First-principles data

* Al2KO6P (#15): r2SCAN + SOC r2SCAN gap with SOC 5.37 eV